Simulation summary

| Crystal | Case | Functional | Remark | Result |
|---|---|---|---|---|
| gas-phase ligand exchange PtH(CH3)2Cp + SiH4 → PtH2(CH3)Cp + SiH3CH3 | - | PBE0-D3(BJ)//ωB97X-D3(BJ) | not checked against measurements | activation enthalpy at 298 K relative to the separated reactants on the singlet surface 166.7 kJ mol⁻¹ |
| abstraction Ti(CH3)Cl3(g) + CH3(g) → Ti(CH3)Cl2(g) + CH3Cl(g) | - | ωB97M-V//ωB97X-D3(BJ) | this method missed its lab check on activation energies | H(TS) − H(separated reactants) at 298 K on the doublet (S = 1/2) surface 64.0 kJ mol⁻¹ |
| formation of Mo(N(CH3)2)3(SiH3) and SiH3N(CH3)2 from Mo(N(CH3)2)4 and Si2H6 in the gas phase | - | r²SCAN-D4//ωB97X-D3(BJ) | not checked against measurements | activation enthalpy at 298 K relative to the separated reactants on the singlet surface 58.3 kJ mol⁻¹ |
| gas-phase formation of SiHI2CH3 and CH4 from SiHI(CH3)2 and HI by protonolysis | - | ωB97M-V//ωB97X-D3(BJ) | this method missed its lab check on activation energies | activation enthalpy at 298 K relative to the separated reactants on the singlet surface 155.5 kJ mol⁻¹ |
| gas-phase protolysis Rh(MeCp)(chd) + HBr → Rh(chd)Br + MeCpH | MeCpH: 1-methylcyclopentadiene, chd: 1,3-cyclohexadiene | r²SCAN-D4//ωB97X-D3(BJ) | the same calculation in ωB97M-V missed its lab check on activation energies; the saddle lies below the separated products; a lower saddle may exist | activation enthalpy at 298 K relative to the separated reactants on the singlet surface 41.0 kJ mol⁻¹ |
| gas-phase [Ni(tmeda)Cl2] + Cl ⟶ [Ni(CH3N(CH2)CH2CH2N(CH3)CH3)Cl2] + HCl | tmeda: tetramethylethylenediamine | PBE0-D3(BJ)//ωB97X-D3(BJ) | the same calculation in ωB97M-V missed its lab check on activation energies; spin-contaminated; part of the path wasn't followed, so the barrier may be higher; a lower saddle may exist | H(TS) − H(separated reactants) at 298 K on the doublet (S = 1/2) surface 42.1 kJ mol⁻¹ |
| gas-phase reaction CH2CCHCHCHCCH → CHCCHCCHCCH + H2 | - | r²SCAN-D4//PBE0-D3(BJ) | the same calculation in ωB97M-V missed its lab check on main-group barriers | ΔH‡(298 K), single step 342.9 kJ mol⁻¹ |
| the gas-phase reaction MoCp2 + B(OH)(OSiH3)2 → MoH(OB(OSiH3)2)Cp2 | second reactant: a molecular model of boron's hydroxyl; surface modeled: silica | PW6B95-D3(BJ)//ωB97X-D3(BJ) | not checked against measurements | activation enthalpy at 298 K relative to the separated reactants on the singlet surface 29.1 kJ mol⁻¹ |
| the gas-phase protolysis WBr5 + (CH3)2NNH2 → W(CH3N(CH3)NH)Br4 + HBr | - | r²SCAN-D4//ωB97X-D3(BJ) | the same calculation in ωB97M-V missed its lab check on activation energies; strong spin-orbit coupling is left out | H(TS) − H(separated reactants) at 298 K on the doublet (S = 1/2) surface -33.9 kJ mol⁻¹ |
| gas-phase ligand exchange MoCp(CO)2(NO) + Al(CH3)3 → Mo(CH3)(CO)2(NO) + Al(CH3)2Cp | - | PW6B95-D3(BJ)//ωB97X-D3(BJ) (ωB97X-V for some structures) | not checked against measurements; the saddle lies below the separated products | activation enthalpy at 298 K relative to the separated reactants on the singlet surface 183.7 kJ mol⁻¹ |
| gas-phase protolysis NbH3Cp2 + HI → NbH2Cp2I + H2 | - | PBE0-D3(BJ)//ωB97X-D3(BJ) | the same calculation in ωB97M-V missed its lab check on activation energies | activation enthalpy at 298 K relative to the separated reactants on the singlet surface 34.7 kJ mol⁻¹ |
| gas-phase abstraction Rh(MeCp)(chd) + O → Rh(cyclo[CH2CHCHCHCHCH])(MeCp) + OH | chd: 1,3-cyclohexadiene | r²SCAN-D4//ωB97X-D3(BJ) | the same calculation in ωB97M-V missed its lab check on activation energies; the saddle lies below the separated products | enthalpy of activation at 298 K (triplet pathway, from separated reactants) -215.7 kJ mol⁻¹ |
| formation of W(OH)(SH)Cl4 from WOCl4 and H2S via gas-phase addition | - | ωB97M-V//ωB97X-D3(BJ) | not checked against measurements | activation enthalpy at 298 K relative to the separated reactants on the singlet surface 115.5 kJ mol⁻¹ |
| formation of IrOCl(CO)2 and N2 from IrCl(CO)2 and N2O by gas-phase O-atom transfer | - | CCSD(T)//ωB97X-D3(BJ) | the same calculation in ωB97M-V missed its lab check on activation energies; part of the path wasn't followed, so the barrier may be higher; strong spin-orbit coupling is left out; a far lower saddle may exist; its basis overbinds saddles with such heavy atoms, so the barrier is probably too low | activation enthalpy at 298 K relative to the separated reactants on the singlet surface 73.2 kJ mol⁻¹ |
| the gas-phase protolysis MgCp2 + HCOOH → Mg(HCOO)Cp + CpH | - | ωB97M-V//ωB97X-D3(BJ) | this method missed its lab check on activation energies | activation enthalpy at 298 K relative to the separated reactants on the singlet surface -18.4 kJ mol⁻¹ |
| gas-phase abstraction Cu(P(CH3)3)Cp + O → Cu(P(CH2)(CH3)2)Cp + OH | - | r²SCAN-D4//ωB97X-D3(BJ) | the same calculation in ωB97M-V missed its lab check on activation energies; the saddle lies below the separated products | enthalpy of activation at 298 K (triplet pathway, from separated reactants) -151.8 kJ mol⁻¹ |